Simulation summary

formula & system & theory & remark & result \\
\hline
amorphous In-Ga-O with In:Ga = 1:2 & O atom (bonded to 1 In and 2 Ga; 3.57 Å from the defect) at interstitial H (charge +1; as a hydroxyl; nearest metals Ga at 2.4 Å, Ga at 2.5 Å, In at 2.5 Å, Ga at 2.6 Å and In at 2.8 Å) & LAK on r2SCAN geometries & such values missed their lab check; a learned potential made the glass & quadrupole coupling C_Q of ¹⁷O 5.21 MHz \\
S out-diffusion at the stepped Mo(321) surface & 1.8 S atoms/nm², from the most stable site 2.15–4.3 Å below the surface to the most stable surface site & r2SCAN+rVV10 on rescaled rev-vdW-DF2 geometries & not checked against measurements; metastable, as a structure with a displaced host atom lies over 1 eV lower; the saddle leads to a state with a displaced host atom; not the effective barrier, as the route passes a lower minimum that would trap the atom & energy of the saddle point relative to the starting site (without zero-point energy) 0.42 eV \\
the reaction 9 W(s) + WH2Cp2(g) → 10 WC(s) + 6 H2(g) & - & rev-vdW-DF2 & this method missed its lab check, putting depositions too far uphill & electronic reaction energy -6.65 eV; reaction free energy with each gas at 1 bar (200 °C) -10.30 eV; reaction free energy with each gas at 1 bar (300 °C) -10.79 eV; reaction free energy with each gas at 1 bar (400 °C) -11.28 eV \\
SiMe4 adsorbed on fluorinated rutile SnO2(110), with 4.7 terminal F and 4.7 bridging F per nm² & non-dissociative adsorption, θ = 0.78 nm⁻² & r2SCAN+rVV10 & the gap nearly closes, so it's sensitive to the cell and method; at best metastable, as a reacted form is lower in r2SCAN+rVV10 & net Bader charge on the adsorbate 0.15 e; vacuum level shift on adsorption -0.63 eV \\